Calculated properties

YGa2N3 (P3m1), aluminum at the gallium position (site 2 of 2), 1 in 8
functional: DFT (r2SCAN)
ΔE_sub: -1.74 eV

ordered Cd0.5Zn0.5S0.5Se0.5 (R3m), iodine at the selenium position, 1 in 7
functional: PET-OMAD-S+D3(BJ) (machine-learned potential)
ΔE_sub: 0.48 eV

In4NP2Sb (P-4m2), arsenic at the phosphorus position, 1 in 8
functional: DFT-PBE
ΔE_sub: 0.05 eV

ordered Hf0.25Zr0.75C (Pm-3m), titanium at the zirconium position, 1 in 12
functional: DFT-PBEsol
ΔE_sub: 0.49 eV

CaCdC2O6 (R-3), Ga substituting for C, 1 in 8
functional: vdW-DF-cx
remark: doubtful: it includes the strain energy of another functional's geometry
ΔE_sub: 2.62 eV

Ag6InSn (Pmm2), Ge substituting for In, 1 in 4
functional: PET-OMAD-S (machine-learned potential)
ΔE_sub: 0.14 eV

M'-YTaO4 (P2/c), La substituting for Y, 1 in 4
functional: DFT-PBE
remark: doubtful: it includes the strain energy of another functional's geometry
ΔE_sub: 0.46 eV

palladium disulfide (PdS2) (Pbca), copper at the palladium position, 1 in 8
functional: MACE-MPA-0 (machine-learned potential)
remark: doubtful: it includes the strain energy of another functional's geometry
ΔE_sub: 0.73 eV

PbMgSe2 (R-3m), Sb substituting for Mg, 1 in 7
functional: PET-OMat-S (machine-learned potential)
ΔE_sub: 2.44 eV

ordered Ge0.5Si2Sn0.5C2 (Cm), indium at the silicon position (site 1 of 4), 1 in 12
functional: SevenNet-l3i5 (machine-learned potential)
ΔE_sub: 1.46 eV

B2 PdCu (Pm-3m), Ni substituting for Cu, 1 in 16
functional: PET-OMat-S (machine-learned potential)
ΔE_sub: 0.42 eV

inverse perovskite Sr3SnO, phosphorus at the tin position, 1 in 7
functional: DFT (LDA)
remark: doubtful: it includes the strain energy of another functional's geometry
ΔE_sub: 0.35 eV

CoAgAl4 (R-3m), zinc at the cobalt position, 1 in 4
functional: DFT (r2SCAN)
ΔE_sub: 0.59 eV

magnesium tin nitride (MgSnN2) (R3m), oxygen at the nitrogen position (next to 3 Mg and 1 Sn), 1 in 14
functional: DFT-PBEsol
ΔE_sub: -3.46 eV

ordered Sn0.25Si0.25Ge0.5 (I-42d), arsenic at the germanium position, 1 in 16
functional: DFT-PBE
remark: doubtful
ΔE_sub: 0.23 eV

ordered Ni2Ge0.5Si0.5 (Pmn21), bismuth at the silicon position, 1 in 4
functional: AM05
remark: doubtful: it includes the strain energy of another functional's geometry
ΔE_sub: 3.62 eV